[DFT-HSE06] SnNSe (space group P21/c): calculated band gap = 1.46 eV
[DFT-HSE06] O24P6V4Zn (space group P-1): calculated least direct gap = 2.81 eV
[DFT-r2SCAN] KPt4Ge4 (space group I422): mean interband ε2 from 800 to 2500 nm = 11
[DFT-r2SCAN] Ba2RhZn3 (space group Fmmm): volume = 26.8 Å³/atom